Q: What does transition-state theory on optB88-vdW//r²SCAN+rVV10 (no better than guessing on published processes) give for the initial uptake of tetrakis(ethylmethylamido)hafnium after the inhibitor bis(dimethylamino)dimethylsilane (100 Pa; a layer with a one-molecule gap in each cell wherever it stays) on bare W(110) versus amorphous Si3N4 with 4.3 NH2 and 4.3 NH per nm² (precursor at 10 Pa) (remark: r2SCAN+rVV10 missed its lab check on sticking probabilities; first steps on ideal surfaces, not a film's selectivity; one patch of a glass that a learned potential made; the slab has a lower form; this approach missed its lab check on selectivity)?
A: The log10 of the W(110)/Si3N4 uptake rate ratio at 150 °C is 0.0, the log10 of the W(110)/Si3N4 uptake rate ratio at 250 °C is 0.3 and the log10 of the W(110)/Si3N4 uptake rate ratio at 350 °C is 1.3.

Q: What does r²SCAN+rVV10 give for the reaction Zn(OH)* + F* + H2O(g) → Zn(OH)2* + HF(g) at a top Zn atom (originally bonded to 4 F and 1 O) on fluorinated hexagonal wurtzite (P6_3mc) ZnO(10-10) with 11.9 F/nm² (in-plane supercell area: 1.34 nm2) (remark: not checked against measurements; the surface is metastable, as it has a lower form)?
A: The ΔE_uptake of the ligand is 0.10 eV.

Task: estimate the scalar-relativistic MP2 result for an isolated Cu⁰–W⁰ atom pair (lowest electronic state found, relative to the separated-atom limit) (remark: not checked against measurements; lacks spin-orbit coupling, which matters here; less sure, as one determinant describes the pair poorly).
Answer: interaction potential at an internuclear distance of 1 Å 144.8 eV and interaction potential at an internuclear distance of 1.8 Å 1.903 eV

Q: What does rev-vdW-DF2 on r²SCAN+rVV10 geometries give for one Ne atom in amorphous Si4O5N2 (at one cell's bottleneck, in a ring of 6 Si, 3 N and 3 O atoms, centred 2.05 Å from the nearest atom of the undisturbed glass, closest contact Ne to O 2.38 Å) (remark: not checked against measurements; a learned potential made the glass; the top is approximate, as no saddle converged)?
A: The activation energy for permeation, from the gas phase to the top of the easiest path through the glass is 0.70 eV and the migration barrier from the lowest-energy site to the highest saddle point on the most favorable path through the glass is 0.82 eV.

Q: What does r2SCAN meta-GGA give for an O atom (bonded to 2 In and 1 Ga; 3.74 Å from the defect) at an O vacancy holding one H (charge +1; as H on metal; the missing O was bonded to 3 In and 1 Zn; nearest metals In at 2.1 Å, In at 2.3 Å, Zn at 2.4 Å, In at 2.7 Å and Zn at 3.1 Å) in a-In–Ga–Zn–O with cation ratio In:Ga:Zn = 4:2:3 (remark: such values missed their lab check; a learned potential made the glass)?
A: The ¹⁷O quadrupole coupling C_Q (eQV_zz/h) is 5.07 MHz and the η (EFG) is 0.06.

Q: What does r²SCAN-D4/SMD//B3LYP-D4 with 12 explicit outer waters give for the acid–base equilibrium [In(C2H7O7P2)(H2O)4]²⁺ ⇌ H⁺ + [In(C2H6O7P2)(H2O)4]⁺ in aqueous medium (ligand, in any protonation state: 1-hydroxyethane-1,1-diphosphonate) (remark: the same calculation in ωB97M-V/SMD missed its lab check; the method's mean absolute error on like measurements is 2.6 log units)?
A: The ionisation constant pKa at 25 °C is -1.2.

Q: What does scalar-relativistic CCSD(T) give for an isolated Sc⁰–Fe⁰ atom pair (lowest-energy state found, separate α and β spatial orbitals) (remark: less sure, as one determinant describes the pair poorly; unlike r2SCAN's)?
A: The difference between the numbers of majority- and minority-spin electrons at 1.8 Å is 3.

Task: estimate the DFT (PBEsol) result for randomly placed Al vacancies in AuAl [P21/m] (6.0 per 100 lattice sites, or 12% of the Al sites) (remark: the perfect host distorts too; a cell changed shape, which a film might not allow).
Answer: typical Al–Al nearest-neighbor distance 2.89 angstrom, typical separation of Al from its nearest Au neighbour 2.55 angstrom and typical Au–Au nearest-neighbor distance 2.90 angstrom

Task: estimate the r²SCAN+rVV10 result for a 4-atom Au cluster on bare monoclinic HfO2(-111) (lowest form found, unreacted with the surface) (remark: this method missed its lab check; the flat form isn't level).
Answer: island binding energy per atom with respect to well-separated adatoms (> 0 if bound) 1.18 eV, E_detach (one atom to an isolated adatom) 2.03 eV, energy per atom relative to the bulk metal 1.15 eV, binding energy per atom relative to free atoms (positive = bound) 2.67 eV and reaction energy for dissociation into adsorbed fragments of 2 and 2 atoms 0.53 eV

Task: estimate the B2GP-PLYP-D3(BJ)//ωB97X-D3(BJ) result for the gas-phase DEA reaction SiCl3I + e⁻ → SiCl3 + I⁻ (remark: not checked against measurements).
Answer: 0 K thermochemical limit for the reaction 0.16 eV

Q: What does ωB97M-V//ωB97X-D3(BJ) give for the gas-phase dissociative ionization e⁻ + Co(tmeda) → Co⁺ + tmeda + 2 e⁻ (tmeda: tetramethylethylenediamine) (remark: not checked against measurements; a ground state's spin is unsure)?
A: The 0 K thermochemical limit for the reaction is 8.33 eV.

Q: What does harmonic transition-state theory on r²SCAN+rVV10//rev-vdW-DF2 give for the dissociation of adsorbed AlI3 into adsorbed AlI2 and I on the Al/Sc-terminated Al3Sc(111) surface (remark: the same calculation in rev-vdW-DF2 missed its lab check on barriers)?
A: The log10 of the rate constant of the forward reaction in s⁻¹ at 200 °C is 10.4, the log10 of the rate constant of the forward reaction in s⁻¹ at 300 °C is 10.7, the log10 of the rate constant of the forward reaction in s⁻¹ at 400 °C is 11.0, the lg(k_rev/s⁻¹) at 300 °C, site-normalised, unit coverages is 9.9 and the log10 of the fraction of gas-phase collisions with the surface that lead to reaction at 300 °C is 0.0.

Q: What does r²SCAN+rVV10 give for one Ca atom on free-standing graphene with a single C vacancy (remark: not checked against measurements)?
A: The penetration barrier through the sheet from the landing site is 5.94 eV.

Task: estimate the CCSD(T)//ωB97X-D3(BJ) result for the ionizing electron collision that splits a free BaS molecule to give S + Ba⁺ + 2e (remark: not checked against measurements).
Answer: 0 K thermochemical limit for the reaction 9.42 eV

Q: What does HSE06 ΔSCF on r²SCAN geometries give for an O atom (of a hydroxyl; neighbours Zn at 1.97 Å (which has 4 O), Zn at 2.17 Å (5 O), Zn at 2.37 Å (5 O); H at 0.985 Å; 0.98 Å from the defect) at interstitial H (charge -1; as a hydroxyl; nearest metals Zn at 2.3 Å, Zn at 2.4 Å, Zn at 2.5 Å, Zn at 2.7 Å and Zn at 2.9 Å) in amorphous In-Zn oxide (In:Zn = 1:3) (remark: a learned potential made the glass; it may ionize in a larger cell; metals trap two of the electrons, and in HSE06 such forms are almost never as stable as charge +1; includes a lasting rearrangement of the glass; without the cell's charged background, about 0.2 eV higher per unit of positive charge)?
A: The O 1s XPS binding energy shift vs. the mean over O atoms in the defect-free film is 0.09 eV.

Task: estimate the a collision-limit estimate on ωB97M-V//PBE0-D3(BJ) result for the gas-phase reaction BCl2(NH2) → BCl(NH2) + Cl (remark: not checked against measurements).
Answer: log10 k_∞ (s⁻¹), upper bound, 200 °C -39.3, log10 k_∞ (s⁻¹), upper bound, 300 °C -29.4 and log10 k_∞ (s⁻¹), upper bound, 400 °C -22.5

Task: estimate the PBE0-D3(BJ)/SMD//B3LYP-D4 with no outer waters and a literature proton hydration energy result for H2O uptake by the [Ge(C6H4O2)(OH)3]⁻ anion in aqueous solution yielding the [Ge(C6H4O2)(OH)4]²⁻ dianion and H⁺ (ligand, in any protonation state: catecholate) (remark: the same calculation in ωB97M-V/SMD missed its lab check; the method's mean absolute error on like measurements is 4.1 log units).
Answer: ionisation constant pKa at 25 °C 18.2

Q: What does RPBE on rescaled rev-vdW-DF2 geometries give for Sb in place of one Ru atom 1.3 Å below the Al-terminated RuAl(100) surface (remark: the same calculation in rev-vdW-DF2 missed its lab check on pure metals; metastable, as the impurity lies over 1 eV lower away from the site)?
A: The ΔE for host + SbH3(g) → host with Sb in place of one Ru + 3/2 H2(g) + Ru(s) is 1.86 eV and the E_seg (vs. equivalent site 4.3 Å deep, negative when this site is preferred) is 1.20 eV.

Q: What does RPBE//rev-vdW-DF2 give for hydrogen transfer from TiHN* to the N/Ti-terminated TiN(100) surface to give TiN* and H*?
A: The E_TS − E_IS, with the adsorbed reactant as initial state is 1.41 eV.

Q: What does CCSD(T)//ωB97X-D3(BJ) give for the gas-phase diatomic TaF dissociating to Ta + F (remark: not checked against measurements; includes a large, rough spin-orbit shift; spin-contaminated; an atom's spin-orbit lowering may be too small)?
A: The BDE at 0 K is 6.00 eV.

Task: estimate the RPBE//rev-vdW-DF2 result for the reaction CH3C* → CH2C* + H* on Si-terminated PtSi(011) (axes b < a < c) (remark: not checked against measurements; the surface itself rearranges).
Answer: reaction energy at infinite separation of the adsorbed species -0.24 eV

Task: estimate the rev-vdW-DF2 result for atomic F adsorbed on Ir(111) precovered with 3.9 CO per nm² (1.03 nm² cell).
Answer: d_min(F–Ir), adsorbate F to surface Ir 1.98 angstrom

Q: What does optB88-vdW//rev-vdW-DF2 give for Al adlayer on the Mo(110) surface (periodic surface cell of 1.12 square nanometres) (remark: not checked against measurements)?
A: The average formation energy per adsorbed species at 0.9 per square nanometre, referred to solid aluminum is -0.60 eV, the average formation energy per adsorbed species at 10.7 per square nanometre, referred to solid aluminum is -0.90 eV, the average formation energy per adsorbed species at 12.5 per square nanometre, referred to solid aluminum is -0.85 eV and the average formation energy per adsorbed species at 14.3 per square nanometre, referred to solid aluminum is -0.82 eV.

Task: estimate the DFT-LDA result for Pca2₁ ZrO2 with Gd on 3.12% and Nb on 3.12% of the cation sites (fully relaxed at zero stress, one Zr30GdNbO64 special quasirandom structure, uniform switching path that exchanges the polar and spacer layers) (remark: not checked against measurements).
Answer: relative energy of the reversed state (initial state = 0, dopants not redistributed) 0.1 meV per formula unit and P_s = ΔP/2 along the c axis 56.2 μC/cm²

Task: estimate the scalar-relativistic r²SCAN result for an isolated pair of neutral H and Cr atoms (lowest electronic state found, relative to the separate atoms) (remark: not checked against measurements).
Answer: interaction potential at an internuclear distance of 0.25 Å 387.5 eV, interaction potential at an internuclear distance of 0.3 Å 260.8 eV, interaction potential at an internuclear distance of 0.35 Å 179.5 eV, interaction potential at an internuclear distance of 0.4 Å 126.1 eV, interaction potential at an internuclear distance of 0.45 Å 90.35 eV and interaction potential at an internuclear distance of 0.5 Å 66.02 eV

Task: estimate the ωB97M-V/SMD//B3LYP-D4 result for the first intermediate along the pathway for aqueous Ge–O cleavage by HCl in GeO2 modeled as the GeCl3-OGeH3 cluster (3 further explicit waters, etchant at 1 mol/L, its parts already together, associative path; at this point: adduct).
Answer: Ge-O WBO (bond to leaving group) 0.72, IAO-derived charge of the germanium center 1.15 e and q_IAO(leaving O) -0.88 e

Task: estimate the rev-vdW-DF2//PBE0-D3(BJ) result for the gas-phase reaction BH2OH → BHO + H2 (remark: the same calculation in ωB97M-V missed its lab check on main-group barriers).
Answer: activation enthalpy at 298 K (one step) 205.1 kJ/mol

Task: estimate the a collision-limit estimate on ωB97M-V//PBE0-D3(BJ) result for the gas-phase reaction Nb(NtBu)F3 → Nb(NtBu)F2 + F (remark: not checked against measurements).
Answer: log10 k_∞ (s⁻¹), upper bound, 200 °C -47.8, log10 k_∞ (s⁻¹), upper bound, 300 °C -36.3 and log10 k_∞ (s⁻¹), upper bound, 400 °C -28.3

Q: What does r²SCAN+SOC + Boltzmann transport with a constant mean free path give for Cu2GeS3 [Imm2] (r2SCAN structure, axes a < c < b) (remark: not checked against measurements; its Fermi surface is small, so slight doping could change this greatly; it has a gap, or nearly one, in some functional, so may be no metal)?
A: The [ρ(B) − ρ(0)]/ρ(0) (orbital, B ⊥ J, mean of three axes, Bλ = 100 T nm) is 4.1 %, the [ρ(B) − ρ(0)]/ρ(0) (orbital, B ⊥ J, mean of three axes, Bλ = 1000 T nm) is 190 %, the orbital LMR at B × MFP = 100 T nm (mean of three axes) is 0.21 % and the orbital LMR at B × MFP = 1000 T nm (mean of three axes) is 2.2 %.

Q: What does scalar-relativistic CCSD(T) give for an isolated Cl⁰–Zr⁰ atom pair (lowest electronic state found, relative to the separated-atom limit) (remark: not checked against measurements)?
A: The interaction potential at an internuclear distance of 0.35 Å is 3411.4 eV, the interaction potential at an internuclear distance of 0.4 Å is 2446.5 eV, the interaction potential at an internuclear distance of 0.45 Å is 1740.7 eV, the interaction potential at an internuclear distance of 0.5 Å is 1267.8 eV, the interaction potential at an internuclear distance of 0.6 Å is 730.2 eV and the interaction potential at an internuclear distance of 0.7 Å is 456.4 eV.

Task: estimate the r²SCAN+rVV10 result for the removal of one surface atom as SiF(g) on partially F-substituted Si(111):Cl (one Cl per top Si atom, 0.9 Cl nm⁻² exchanged for F) (in-plane supercell area: 1.15 nm2) (remark: not checked against measurements; an upper bound).
Answer: energy cost of removal at the easiest site found, with any ligands abstracted from the surface 6.23 eV

Q: What does RPBE//rev-vdW-DF2 give for N–Si bond scission of SiN* to N* + Si* over the Al/Ni termination of NiAl(110)?
A: The E_TS − E_IS, with the adsorbed reactant as initial state is 1.04 eV.